Simulation summary

crystal; symmetry; system; observed; method; remark; EA [eV]
RbLiSnCl6; P312; (11-20) surface, 9.7 Å film; -; DFT-PBEsol; -; 5.26
zircon-type holmium orthovanadate (110); -; 5.0 Å thick film; -; hybrid DFT (HSE06); -; 3.92
SrCO3 (strontium carbonate); Ama2, No. 40; (110)-oriented surface, 5.4 Å thick film; -; DFT (r2SCAN); -; 1.71
Ga2Al3As5 (010); Cm, No. 8; 8.0 Å thick film; -; hybrid DFT (HSE06); -; 3.94
ceria (CeO2); Fm-3m; (111) surface, 15.6 Å film; CeO2 (Fm-3m): electron affinity = 4 eV (from conduction band minimum versus vacuum); r²SCAN+SOC; -; 4.49
Hg3Se2Te (010); Cc, No. 9; 6.7 Å thick film; -; mBEEF; -; 4.59
CaMnCl4; P2/m, No. 10; freestanding sheet, 2 ML; -; DFT (r2SCAN); -; 3.69
SnSSe; P63mc; sheet, 2 layers; -; r²SCAN+D3(BJ); doubtful; 5.62
Bi2STeI2; -; freestanding sheet; -; hybrid DFT (HSE06); doubtful; 4.64
Ba2PbF6 (001); Immm, No. 71; 19.2 Å thick film; -; r²SCAN+rVV10; -; 0.31
12H-CdI2; P-3m1; sheet, 3 layers; -; N12; -; 3.72
Pb4SSe2Te (11-20); R3m, No. 160; 4.3 Å thick film; -; DFT (r2SCAN); -; 3.15
NaGeP (11-20); P63mc, No. 186; 3.6 Å thick film; -; DFT (LDA); -; 2.90
orthorhombic perovskite sodium iron trifluoride (100); -; 8.5 Å thick film; -; DFT-PBEsol; -; 3.75
SrTiF6; R-3m; (11-20) surface, 14.3 Å film; -; DFT (r2SCAN); -; 4.76
Sb6S2Se2Te5; C2/m; sheet, 2 layers; -; r²SCAN+D3(BJ); -; 4.41
Cs2ScAgF6; Fm-3m; (110) surface, 6.3 Å film; -; r²SCAN+rVV10; -; 2.96
HfFeGe (001); P4/nmm, No. 129; 6.2 Å thick film; -; DFT (r2SCAN); -; 3.06
Gd2S3-type yttrium oxide (001); -; 12.8 Å thick film; Y2O3 (Ia-3): electron affinity = 1.84 eV; r²SCAN+rVV10; -; 1.44
LaAgSeTe (11-20); R-3m, No. 166; 9.5 Å thick film; -; DFT-PBEsol; -; 3.02
ScSe2; -; neutral selenium monovacancy (VSe) (3-fold site) in a sheet, supercell of 36 atoms; -; DFT (LDA); -; 4.55
SrLaGaO4 (strontium lanthanum gallate); I4mm, No. 107; (100)-oriented surface, 5.8 Å thick film; -; r²SCAN+D3(BJ)-ATM; -; 1.82
Mg3Zn3S5Se (010); Cm, No. 8; 5.9 Å thick film; -; DFT (r2SCAN); -; 2.98
CsMgTlCl6; P312; (11-20) surface, 6.6 Å film; -; DFT-PBEsol; -; 5.23